First-principles data

| Compound | Symmetry | Case | Method | Remark | Result |
|---|---|---|---|---|---|
| CH2CHC* dissociation to CHCHC* + H* on the Ti5Si3(0001) surface exposing both Si and Ti | - | - | optB88-vdW//rev-vdW-DF2 | not checked against measurements; the program warned about an electronic state | reaction energy (each species adsorbed separately) -1.31 eV |
| polar orthorhombic Hf0.5Zr0.5O2 (space group Pca2_1) with 6.25% of the cations replaced by La and 6.25% by P | - | relaxed lattice parameters and positions (zero stress), one Hf14Zr14La2P2O64 SQS, no configurational averaging | DFT-PBEsol | not checked against measurements; the polar phase is strongly distorted; a more distorted form of the stress-free polar phase is lower | calculated band gap (counting any defect levels) 3.66 eV |
| monoclinic zirconium oxide | P21/c, #14 | V_O-Mg_Zr, charge -1, spin 1/2, on the O site with 3 Zr at a mean 2.09 Å, about C1 symmetry, nucleus: O with 4 Zr at 2.12 to 2.27 Å, 4.95 Å from the atom with the most spin | r²SCAN on HSE06 geometries | - | net spin on the atom (in its Voronoi cell) 0.009 electrons |
| indium zinc oxide (amorphous, 5 In per 1 Zn) | - | O atom (bonded to 4 In; 3.00 Å from the defect) at interstitial H (charge -1; as H on metal; nearest metals In at 1.9 Å, In at 1.9 Å, In at 3.1 Å, In at 3.3 Å and Zn at 3.4 Å) | DFT-r2SCAN | such values missed their lab check; a learned potential made the glass; usually not the lowest form at this charge | quadrupole coupling C_Q of ¹⁷O 1.86 MHz; field-gradient asymmetry η 0.18 |
| intact O2 molecule in the interstitial space of amorphous In–Ga–Zn oxide (In/Ga/Zn = 2/1/2) | - | - | DFT-HSE06 | a learned potential made the glass; not checked against measurements; it may sooner change its charge at most sites; a lower hop is often missed; one hop doesn't show how mobile it is; the sites that gave a value needn't be typical | standard deviation over sites beside voids of the lowest single-hop barrier (charge 0, O2 moves to another place) 0.67 eV |
| non-crystalline Ga2O3 | - | O atom (bonded to 3 Ga; 3.68 Å from the defect) (the higher in coupling of 2 such) at an O vacancy holding two H (charge 0; as two H on metals; the missing O was bonded to 3 Ga; nearest metals Ga at 1.9 Å, Ga at 2.2 Å, Ga at 2.6 Å, Ga at 2.7 Å and Ga at 2.9 Å) | LAK on r²SCAN geometries | such values missed their lab check; a learned potential made the glass | quadrupole coupling C_Q of ¹⁷O 6.60 MHz |
| gaseous As(NH2)(NHtBu)2 | - | name: aminobis(tert-butylamino)arsine | G0W0@ωB97X-D3(BJ)//ωB97X-D3(BJ) | not checked against measurements | binding energy of occupied level 20 (counted from the highest, with levels of like energy grouped) 22.3 eV; binding energy of occupied level 21 (counted from the highest, with levels of like energy grouped) 24.0 eV; binding energy of occupied level 22 (counted from the highest, with levels of like energy grouped) 26.3 eV; binding energy of occupied level 23 (counted from the highest, with levels of like energy grouped) 27.1 eV; binding energy of occupied level 24 (counted from the highest, with levels of like energy grouped) 27.6 eV |
| hydroxylated α-cristobalite SiO2(101) (4.9 OH/nm², single silanols) | - | etch step (*NH)SiF2(CH3) + HF(g) → *NH2 + SiF3(CH3)(g) (HF breaking the last Si-N back bond), supercell cross-section 1.63 nm² | transition-state theory on HSE06-D3(BJ)//r²SCAN+rVV10 with a CCSD(T) cluster correction | r2SCAN+rVV10 missed its lab check on barriers | log10 of the rate of crossing the barrier in s⁻¹ (from the gas at 1 Torr, per free site, 25 °C) -2.5; log10 of the rate of crossing the barrier in s⁻¹ (from the gas at 1 Torr, per free site, 250 °C) -0.6; log10 of the rate of crossing the barrier in s⁻¹ (from the gas at 1 Torr, per free site, 600 °C) 0.4; log10 of the rate constant of crossing the barrier in s⁻¹ (from the adsorbed state, 25 °C) 1.5; log10 of the rate constant of crossing the barrier in s⁻¹ (from the adsorbed state, 250 °C) 6.0; log10 of the rate constant of crossing the barrier in s⁻¹ (from the adsorbed state, 600 °C) 8.4 |
| zinc(II) oxide (ZnO) | - | Os_Zn center, charge +1, spin 3/2, about Cs symmetry, nucleus: O with 3 Zn at 1.95 to 2.07 Å and 1 Os at 1.96 Å, 1.96 Å from the atom with the most spin, mean of 2 alike | PBEsol on HSE06 geometries | the ground state is unsure | isotropic ¹⁷O hyperfine coupling a -9.73 MHz; axial ¹⁷O hyperfine coupling b (A∥ = a + 2b) 3.95 MHz; net spin on the atom (in its Voronoi cell) 0.209 electrons |
| conversion of Ta(CH3O)4(NH)* + H* to Ta(CH3O)3(NH)* + CH3OH* on the N termination of ε-TaN(10-11) | - | - | harmonic transition-state theory on optB88-vdW//rev-vdW-DF2 | the same calculation in rev-vdW-DF2 missed its lab check on barriers; only an estimate, as no saddle converged | log10 of the forward rate constant in s⁻¹ (200 °C, per site at unit coverages) 2.9; log10 of the forward rate constant in s⁻¹ (300 °C, per site at unit coverages) 5.2; log10 of the forward rate constant in s⁻¹ (400 °C, per site at unit coverages) 6.8; log10 of the backward rate constant in s⁻¹ (300 °C, per site at unit coverages) 10.5 |
| indium zinc oxide (amorphous, 2 In per 1 Zn) | - | In atom (bonded to 6 O; to 5 O without the defect; 2.54 Å from the defect) at two interstitial H from a split H2 (charge 0; as one H on metal and a hydroxyl; the metals nearest to either H are Zn at 1.6 Å, Zn at 2.4 Å, In at 2.5 Å, Zn at 2.6 Å and In at 2.7 Å) | DFT-r2SCAN | not checked against measurements; a learned potential made the glass; with the core hole its sign may differ | initial-state In 1s binding-energy shift (relative to its element's mean in the defect-free film) 0.14 eV; initial-state In 1s binding-energy shift (relative to the same atom without the defect) 0.07 eV |
| the gas-phase dissociative ionization e⁻ + BMe2(dmp) → BMe2 + dmp⁺ (rearranged) + 2 e⁻ | - | dmp: 3-dimethylaminopropyl | r²SCAN-D4//ωB97X-D3(BJ) | not checked against measurements | thermochemical threshold energy at 0 K 9.61 eV |
| glassy Y2Si2O7 | - | one He atom, static geometry at the minimum-energy site of one simulation cell, centre 2.51 Å from the closest atom of the guest-free glass, closest contact He···O = 2.54 Å | r²SCAN+rVV10 | a learned potential made the glass | harmonic wavenumber of the guest with the glass held still (highest mode) 280 cm-1; harmonic wavenumber of the guest with the glass held still (2nd highest mode) 270 cm-1; harmonic wavenumber of the guest with the glass held still (3rd highest mode) 180 cm-1 |
| 4H-SiC | P63mc | Ga on Si's site next to a vacancy of Si, on the hexagonal site of Si and the hexagonal site of Si, net spin 1 μB at charge 0 and 2 μB at charge -1, in a metastable form at charge -1 | DFT-HSE06 | the same atoms are lower as another defect; may be a broken-symmetry spin state; the spin is unsure; the pair isn't bound at some charges | transition level above valence band (0/-1) 0.74 eV; transition level below conduction band (0/-1) 2.40 eV |
| bulk MgCl2 | R-3m | etch reaction MgCl2(s) + 2 Htfac(g) → Mg(tfac)2(g) + 2 HCl(g) (tfac = trifluoroacetylacetonate) | rev-vdW-DF2//r²SCAN+rVV10 | only r2SCAN+rVV10 has a lab check's verdict | overall reaction energy per atom removed 1.25 eV |
| the reaction SiCl2I* → SiClI* + Cl* on Si-terminated C49-TiSi2(021) (axes a < c < b) | - | - | harmonic transition-state theory on RPBE//rev-vdW-DF2 | the surface itself rearranges; a bond is so stretched that an adsorbate may be little more than its pieces; further bonds break past the saddle | log10 of the forward rate constant in s⁻¹ (200 °C) 11.8; log10 of the forward rate constant in s⁻¹ (300 °C) 12.0; log10 of the forward rate constant in s⁻¹ (400 °C) 12.1 |
| InP | P63mc | wurtzite structure, in shear on (10-10) along [-12-10], other stresses relaxed | HSE06 on r²SCAN geometries | the same calculation in r2SCAN missed its lab check | ideal shear strength (estimated at r2SCAN's peak strain) 6.31 GPa |
| Ga-site-doped GaSb (F-43m) with 5.5×10²⁰ Tl atoms per cm³ (3.12% of that sublattice) | - | regular array of uncharged dopant atoms, r2SCAN+rVV10-optimized cell of the undoped host, spin-orbit effects omitted | TASK on r²SCAN geometries | not checked against measurements | number of free carriers per dopant in the host's bands 0.00 |
| SiHCl3(ads) → SiHCl2(ads) + Cl(ads) on TaSi2(10-12) (Si termination, I precoverage 6.5 nm⁻²) | - | cell cross-section 1.53 nm^2 | harmonic transition-state theory on rev-vdW-DF2 | this method missed its lab check on clean surfaces' barriers; the surface itself rearranges; an adsorbed state may be short-lived; the layer rearranges into a higher form than its reference, and a lower one may exist; the search may have missed a lower arrangement of the layer | log10 of the forward rate constant in s⁻¹ (200 °C) -17.7; log10 of the forward rate constant in s⁻¹ (300 °C) -12.6; log10 of the forward rate constant in s⁻¹ (400 °C) -9.0 |
| one Cr atom on free-standing pristine monolayer 1H-MoS2, at 2% biaxial tension | - | - | HSE06+rVV10 on r²SCAN+rVV10 geometries | the same calculation in r2SCAN+rVV10 missed its lab check | binding energy (at its deepest site, against the free atom, positive if bound) 1.50 eV; energy relative to the free atom (at the transition state for passing through) 1.20 eV |
| BaTiO3 crystallized in a perovskite lattice | - | (001)-oriented film, in-plane lattice constants fixed to those of LaNiO3, space group P4mm | DFT-PBEsol | not checked against measurements | strain energy relative to the stress-free cell 194.2 meV per formula unit; mean in-plane stress (positive if tensile) -9.9 GPa; imposed biaxial strain (positive if tensile) -4.88 % |
| hydroxylated α-phase Al2O3(0001) at 15.3 bridging OH per nm² | - | reaction O-AlMeCl* + H2O2 → O-AlCl(OMe)* + H2O (oxidant's insertion; following O-H* + AlMe2Cl → O-AlMeCl* + CH4; the grafted Al is bonded to one O and two OH of the surface), slab area 1.37 nm² per cell | rev-vdW-DF2//r²SCAN+rVV10 | not checked against measurements; a structure isn't fully relaxed | activation barrier (from the adsorbed state) 0.41 eV; transition-state energy (relative to the separated reactants) -0.37 eV; reverse barrier (from the adsorbed products) 4.26 eV |
| Rh(hfac)(CO)2 adsorbed on Rh(211) precovered with 5.6 O per nm² | - | 1.78 nm² cell, hfac: hexafluoroacetylacetonate | optB88-vdW//rev-vdW-DF2 | the same calculation in rev-vdW-DF2 missed its lab check on clean surfaces | adsorption energy (negative if bound) -2.19 eV |
| CH3NHCCH adsorbed on θ-CuAl2(101) (Al/Cu-terminated) | - | - | optB88-vdW//rev-vdW-DF2 | the same calculation in rev-vdW-DF2 missed its lab check on binding energies | harmonic free energy of adsorption at 10 Pa (200 °C) -1.24 eV; harmonic free energy of adsorption at 10 Pa (300 °C) -0.95 eV; harmonic free energy of adsorption at 10 Pa (400 °C) -0.66 eV |